DFT results

γ-Ti$_{3}$O$_{5}$ (uniaxial [100] strain of -2.4%) was studied in PBEsol, where its electronic DOS in a window of about ±0.4 eV centered on the Fermi energy equals 0.673 states/eV per atom, its energy relative to the unstrained structure equals 3.044 meV atom⁻¹ and its stress along the uniaxial loading direction (positive for tension) equals -3.806 GPa.